{"formula": "C7H7N3", "sg": "Pca21", "xc": "r2SCAN+SOC", "valence spin splitting [meV]": 0.00, "conduction spin splitting [meV]": 0.00}
{"formula": "RbAuTe", "sg": "Pmma", "xc": "r2SCAN+SOC", "valence spin splitting [meV]": 0.00, "valence spin splitting coefficient α [eV Å]": 0.00, "conduction spin splitting [meV]": 0.00, "conduction spin splitting coefficient α [eV Å]": 0.00}
{"formula": "Ba3 In1 La1 O6", "sg": "R-3c", "xc": "r2SCAN+SOC", "valence spin splitting [meV]": 0.00, "valence spin splitting coefficient α [eV Å]": 0.00, "conduction spin splitting [meV]": 0.00, "conduction spin splitting coefficient α [eV Å]": 0.00}
{"formula": "majindeite (Mg2Mo3O8)", "xc": "r2SCAN+SOC", "valence spin splitting [meV]": 3, "conduction spin splitting [meV]": 0.00}
{"formula": "Lu2 Mo1 O6", "sg": "I-42m", "xc": "r2SCAN+SOC", "valence spin splitting [meV]": 13, "conduction spin splitting [meV]": 5}
{"formula": "C8H6F3NO", "sg": "P-1", "xc": "r2SCAN+SOC", "valence spin splitting [meV]": 0.00, "valence spin splitting coefficient α [eV Å]": 0.00, "conduction spin splitting [meV]": 0.00, "conduction spin splitting coefficient α [eV Å]": 0.00}
{"formula": "Br3 I4 Se1 Ta3", "sg": "P3m1", "xc": "r2SCAN+SOC", "valence spin splitting [meV]": 35, "conduction spin splitting [meV]": 28, "conduction spin splitting coefficient α [eV Å]": 0.12}
{"formula": "C11H11F2NO3", "sg": "P21", "xc": "r2SCAN+SOC", "valence spin splitting [meV]": 0.00, "conduction spin splitting [meV]": 0.00}
{"formula": "Ca1 O3 Sn1", "sg": "P21/c", "xc": "r2SCAN+SOC", "valence spin splitting [meV]": 0.00, "valence spin splitting coefficient α [eV Å]": 0.00, "conduction spin splitting [meV]": 0.00, "conduction spin splitting coefficient α [eV Å]": 0.00}
{"formula": "La2 O5 Si1", "sg": "P21/c", "xc": "r2SCAN+SOC", "valence spin splitting [meV]": 0.00, "valence spin splitting coefficient α [eV Å]": 0.00, "conduction spin splitting [meV]": 0.00, "conduction spin splitting coefficient α [eV Å]": 0.00}
{"formula": "H2 O6 Se2 Zn1", "sg": "P21/c", "xc": "r2SCAN+SOC", "valence spin splitting [meV]": 0.00, "valence spin splitting coefficient α [eV Å]": 0.00, "conduction spin splitting [meV]": 0.00, "conduction spin splitting coefficient α [eV Å]": 0.00}
{"formula": "Ca3 Pb1 S4", "sg": "Pmmm", "xc": "r2SCAN+SOC", "valence spin splitting [meV]": 0.00, "valence spin splitting coefficient α [eV Å]": 0.00, "conduction spin splitting [meV]": 0.00, "conduction spin splitting coefficient α [eV Å]": 0.00}
{"formula": "ordered Mg0.8Cd0.2Se", "sg": "P3m1", "xc": "r2SCAN+SOC", "valence spin splitting [meV]": 0.00, "conduction spin splitting [meV]": 0.00, "conduction spin splitting coefficient α [eV Å]": 0.08}
{"formula": "C1 K2 Lu1 O7 P1", "sg": "P21/m", "xc": "r2SCAN+SOC", "valence spin splitting [meV]": 0.00, "valence spin splitting coefficient α [eV Å]": 0.00, "conduction spin splitting [meV]": 0.00, "conduction spin splitting coefficient α [eV Å]": 0.00}
{"formula": "At1 Cl2 Y1", "sg": "C2/m", "xc": "r2SCAN+SOC", "valence spin splitting [meV]": 0.00, "valence spin splitting coefficient α [eV Å]": 0.00, "conduction spin splitting [meV]": 0.00, "conduction spin splitting coefficient α [eV Å]": 0.00}
{"formula": "As1 Rb1 Se2", "sg": "C2/c", "xc": "r2SCAN+SOC", "valence spin splitting [meV]": 0.00, "valence spin splitting coefficient α [eV Å]": 0.00, "conduction spin splitting [meV]": 0.00, "conduction spin splitting coefficient α [eV Å]": 0.00}
{"formula": "KVO2(SO4)·3H2O", "sg": "P21", "xc": "r2SCAN+SOC", "valence spin splitting [meV]": 3, "conduction spin splitting [meV]": 0.00}
{"formula": "As2 Ba1 Ge1 O8", "sg": "C2/m", "xc": "r2SCAN+SOC", "valence spin splitting [meV]": 0.00, "valence spin splitting coefficient α [eV Å]": 0.00, "conduction spin splitting [meV]": 0.00, "conduction spin splitting coefficient α [eV Å]": 0.00}
{"formula": "C10H12N2O10Zn2", "sg": "P21/c", "xc": "r2SCAN+SOC", "valence spin splitting [meV]": 0.00, "valence spin splitting coefficient α [eV Å]": 0.00, "conduction spin splitting [meV]": 0.00, "conduction spin splitting coefficient α [eV Å]": 0.00}
{"formula": "SrAgBr2Cl", "sg": "P21/m", "xc": "r2SCAN+SOC", "valence spin splitting [meV]": 0.00, "valence spin splitting coefficient α [eV Å]": 0.00, "conduction spin splitting [meV]": 0.00, "conduction spin splitting coefficient α [eV Å]": 0.00}
{"formula": "CaMg2Al2N4", "sg": "Cm", "xc": "r2SCAN+SOC", "valence spin splitting [meV]": 3, "conduction spin splitting [meV]": 0.00}
{"formula": "Ag1 Br6 K5", "sg": "C2/m", "xc": "r2SCAN+SOC", "valence spin splitting [meV]": 0.00, "valence spin splitting coefficient α [eV Å]": 0.00, "conduction spin splitting [meV]": 0.00, "conduction spin splitting coefficient α [eV Å]": 0.00}
{"formula": "Ce1 F6 Na2", "sg": "P321", "xc": "r2SCAN+SOC", "valence spin splitting [meV]": 13, "conduction spin splitting [meV]": 0.00}
{"formula": "I1 Lu1 O6 Sr1", "sg": "P-31c", "xc": "r2SCAN+SOC", "valence spin splitting [meV]": 0.00, "valence spin splitting coefficient α [eV Å]": 0.00, "conduction spin splitting [meV]": 0.00, "conduction spin splitting coefficient α [eV Å]": 0.00}